Relaxed structures from a DFT study of a CuInP2S6-type monolayer of CuInP2Se6; at -4% biaxial strain

They can include metastable forms, forms that only their symmetry keeps from distorting, and reference structures, such as a clean host or a free molecule. Many lattices were held, and may come from another functional.

A free-standing sheet (1 Cu, 1 In, 2 P and 6 Se atoms), relaxed in r2SCAN+rVV10:
10
Lattice="5.3338 -3.0795 0 5.3338 3.0795 0 0 0 18" pbc="T T F"
Se 1.846 -0.972 7.259
Se 5.252 -0.994 7.258
Se 3.568 1.967 7.259
P 5.333 -3.079 7.874
Cu 3.559 -0.001 9
In 7.112 0.001 9.002
P 0 0 10.132
Se 3.569 -1.966 10.747
Se 1.847 0.972 10.745
Se 5.251 0.994 10.745

A free-standing sheet (1 Cu, 1 In, 2 P and 6 Se atoms), relaxed in r2SCAN:
10
Lattice="5.3601 -3.0946 0 5.3601 3.0946 0 0 0 18" pbc="T T F"
Se 5.192 -1.022 7.212
Se 1.877 -0.893 7.21
Se 3.648 1.913 7.213
P -0.001 0 7.809
In 7.146 0 8.729
P 0.001 0 10.072
Cu 3.575 0 10.294
Se 7.044 -1.896 10.794
Se 8.842 0.858 10.795
Se 5.558 1.039 10.795

A free-standing sheet (1 Cu, 1 In, 2 P and 6 Se atoms), relaxed in r2SCAN:
10
Lattice="5.3601 -3.0946 0 5.3601 3.0946 0 0 0 18" pbc="T T F"
Se 5.256 -1.164 7.092
Se 7.078 1.985 7.167
Se 3.509 1.797 7.419
P 5.3 2.995 7.865
Cu 4.243 0 9
In 7.074 0 9
P 5.3 -2.995 10.135
Se 3.509 -1.797 10.581
Se 7.078 -1.985 10.833
Se 5.256 1.164 10.908

A free-standing sheet (1 Cu, 1 In, 2 P and 6 Se atoms), relaxed in r2SCAN:
10
Lattice="5.3601 -3.0946 0 5.3601 3.0946 0 0 0 18" pbc="T T F"
Se 1.848 -0.975 7.259
Se 5.281 -1.007 7.26
Se 3.592 1.982 7.26
P 0 0 7.871
Cu 3.573 0 9
In 7.147 0 9
P 0 0 10.129
Se 3.592 -1.982 10.74
Se 1.848 0.975 10.741
Se 5.281 1.007 10.74

A free-standing sheet (1 Cu, 1 In, 2 P and 6 Se atoms), relaxed in r2SCAN while held at one point of the path of reversal:
10
Lattice="5.3601 -3.0946 0 5.3601 3.0946 0 0 0 18" pbc="T T F"
Se 5.255 -1.164 7.107
Se 7.076 1.985 7.181
Se 3.509 1.796 7.436
P 5.3 2.994 7.881
Cu 4.247 -0.001 9.016
In 7.076 -0.001 9.015
P 5.299 -2.994 10.152
Se 3.508 -1.795 10.595
Se 7.075 -1.984 10.852
Se 5.255 1.165 10.925

A free-standing sheet (1 Cu, 1 In, 2 P and 6 Se atoms), relaxed in r2SCAN while held at one point of the path of reversal:
10
Lattice="5.3601 -3.0946 0 5.3601 3.0946 0 0 0 18" pbc="T T F"
Se 1.845 -0.974 7.259
Se 5.279 -1.006 7.261
Se 3.589 1.983 7.26
P 10.718 0 7.871
Cu 3.589 -0.006 9.001
In 7.146 0.001 9.001
P 5.359 -3.094 10.129
Se 3.59 -1.981 10.741
Se 1.847 0.975 10.74
Se 5.279 1.008 10.741

A free-standing sheet (1 Cu, 1 In, 2 P and 6 Se atoms), relaxed in PBEsol:
10
Lattice="5.293 -3.0559 0 5.293 3.0559 0 0 0 18" pbc="T T F"
Se 1.874 -0.953 7.262
Se 5.181 -0.957 7.262
Se 3.53 1.91 7.262
P 0 0 7.872
Cu 3.528 0 9.011
In 7.058 0.001 9
P 0 0 10.133
Se 3.529 -1.915 10.746
Se 1.872 0.957 10.744
Se 5.186 0.956 10.743

A free-standing sheet (1 Cu, 1 In, 2 P and 6 Se atoms), relaxed in LDA:
10
Lattice="5.2403 -3.0255 0 5.2403 3.0255 0 0 0 18" pbc="T T F"
Se 1.87 -0.944 7.273
Se 5.123 -0.934 7.273
Se 3.488 1.879 7.273
P 0 0 7.877
Cu 3.492 0 9.01
In 6.988 0 9.001
P 0 0 10.129
Se 3.486 -1.882 10.735
Se 1.868 0.947 10.733
Se 5.127 0.933 10.732
